Computed values

(110) MgAgSn surface (space group F-43m), 13.7 Å film; DFT (LDA); DOS near EF (about ±0.2 eV) 0.473 states/eV per atom
V4Cr2Mn3 (space group P-3m1); DFT-r2SCAN; DOS near EF (about ±0.2 eV) 0.512 states/eV per atom
AuCu2Sn4, (0001) surface slab, about 9 Å thick (on the ordered crystal's own axes), with Pb for the outermost Sn; LDA+SOC; DOS near EF (about ±0.2 eV) 0.522 states/eV per atom
Rb2TaCl6 (space group Fm-3m), (111) surface, 5.7 Å film; DFT-r2SCAN; DOS near EF (about ±0.2 eV) 1.209 states/eV per atom
Ba3Ag5, (110) film, about 9 Å thick, with La for the outermost Ba; AM05; DOS near EF (about ±0.2 eV) 0.690 states/eV per atom
(100) Ta4AlSi surface (space group I422), 9.3 Å film; DFT-HSE06; DOS near EF (about ±0.2 eV) 0.586 states/eV per atom
(110) MoCu4 surface (space group I4/mmm), 5.4 Å film; DFT-HSE06; DOS near EF (about ±0.2 eV) 0.495 states/eV per atom
Bi2Te3-type In2Te3 (space group R-3m), sheet, 2 layers; rev-vdW-DF2; DOS near EF (about ±0.2 eV) 0.392 states/eV per atom
Ta5RhPt4 (space group P4/mmm); DFT-HSE06; DOS near EF (about ±0.2 eV) 0.521 states/eV per atom
(100) φ-AgIn2 surface, 13.6 Å film; r²SCAN+SOC; DOS near EF (about ±0.2 eV) 0.423 states/eV per atom
Nb2PdSi2 (space group P4/mbm); DFT-PBEsol; DOS near EF (about ±0.2 eV) 0.544 states/eV per atom
(001) V2Pd5 surface (space group C2/c), 10.4 Å film; TASK; DOS near EF (about ±0.2 eV) 0.802 states/eV per atom; spin polarisation in the vicinity of the Fermi level 49.22 %; largest atomic spin magnetic moment 2.341 μB
Ni7Al3 (space group C2/m), (010) surface, 7.3 Å film; WC; DOS near EF (about ±0.2 eV) 0.833 states/eV per atom
(010) Pt5In surface (space group Cmmm), 6.0 Å film; DFT-r2SCAN (remark: doubtful); DOS near EF (about ±0.2 eV) 0.811 states/eV per atom
CaAuInGa (space group C2/m); HISS; DOS near EF (about ±0.2 eV) 0.239 states/eV per atom
RhPd (space group P-3m1); DFT-HSE06; DOS near EF (about ±0.2 eV) 1.078 states/eV per atom; Fermi-surface average of vF 3.924 10⁵ m/s
Ta4Mo3 (space group C2/m); optB86b-vdW; DOS near EF (about ±0.2 eV) 0.704 states/eV per atom
Hf4VC5 (space group I4/mmm); rev-vdW-DF2; DOS near EF (about ±0.2 eV) 0.298 states/eV per atom
(100) Au3Ag8 surface (space group C2/m), 13.1 Å film; AM05; DOS near EF (about ±0.2 eV) 0.282 states/eV per atom
(010) Mo2Si3C5 surface (space group Imm2), 7.6 Å film; DFT-PBEsol; DOS near EF (about ±0.2 eV) 0.353 states/eV per atom
Y2Au2Pb, (100) film, about 8 Å thick, with Cu for the outermost Au; DFT-r2SCAN; DOS near EF (about ±0.2 eV) 0.637 states/eV per atom
SrAg5In, (100) surface slab, about 7 Å thick, with Li for the outermost Ag; HSEsol+SOC; DOS near EF (about ±0.2 eV) 0.387 states/eV per atom
TaSn3S8 (space group C2/m), two-dimensional crystal, 1 layer; r²SCAN+D3(BJ); DOS near EF (about ±0.2 eV) 0.140 states/eV per atom
Mg3LaY2Ir3 (space group Amm2); r²SCAN+SOC; DOS near EF (about ±0.2 eV) 0.487 states/eV per atom